At the r²SCAN level, F on O's site in amorphous In-Ga-Zn oxide (In:Ga:Zn = 2:1:1) (mean over sites) (remark: a learned potential made the glass; not checked against measurements) shows a reaction energy of filling the O vacancy (negative if favourable) (from ½F2, charge 0 when empty and +1 when filled, Fermi level at the conduction band minimum) of -4.80 eV and a reaction energy of filling the O vacancy (negative if favourable) (from ½F2, charge +2 when empty and +1 when filled, Fermi level at the conduction band minimum) of -4.48 eV.